Computed values

Crystal & Case & Theory & Remark & Result \\
\hline
single gas-phase pair of neutral N and Cl atoms & lowest unrestricted SCF solution located & scalar-relativistic r2SCAN & - & expectation value of the total spin-squared operator S² at r = 0.1 Å 2.02; expectation value of the total spin-squared operator S² at r = 0.125 Å 2.01; expectation value of the total spin-squared operator S² at r = 0.15 Å 0.00; expectation value of the total spin-squared operator S² at r = 0.2 Å 0.00; expectation value of the total spin-squared operator S² at r = 0.25 Å 0.00; expectation value of the total spin-squared operator S² at r = 0.3 Å 0.00 \\
baddeleyite-type HfO2 & B_Hf defect, charge +1, spin 1, about C1 symmetry, nucleus: O with 3 Hf at 2.11 to 2.24 Å and 1 O at 2.19 Å, 3.84 Å from the atom with the most spin & HSE06 & a lower, rearranged state exists & ¹⁷O A-tensor eigenvalue of smallest magnitude 32.7 MHz; ¹⁷O HFC principal value Aii (second largest in magnitude) 33.1 MHz; largest-magnitude principal value of the ¹⁷O hyperfine tensor -123 MHz; core contribution to the ¹⁷O Fermi contact term 44.9 MHz \\
gas-phase bond cleavage in TaOCl3⁻ yielding TaOCl2 + Cl⁻ & - & ωB97M-V//ωB97X-D3(BJ) & not checked against measurements & dissociation energy D_0 2.93 eV \\
the reaction COOH* → CO* + OH* on Co/Si-terminated CoSi2(110) & - & harmonic transition-state theory on r2SCAN+rVV10//rev-vdW-DF2 & the same calculation in rev-vdW-DF2 missed its lab check on barriers; the saddle is mainly another motion than the bond's breaking & log10(k1/s⁻¹), forward step, T = 200 °C 3.0; log10(k1/s⁻¹), forward step, T = 300 °C 4.9; log10(k1/s⁻¹), forward step, T = 400 °C 6.2; base-10 logarithm of the per-site reverse rate constant in s⁻¹ at 300 °C and unit coverages -6.5 \\